Nb2CoPt (#123), neutral Co_Pt center, 32-atom cell, from the pure elements by PET-OMat-S (machine-learned potential) => energy of formation 1.29 eV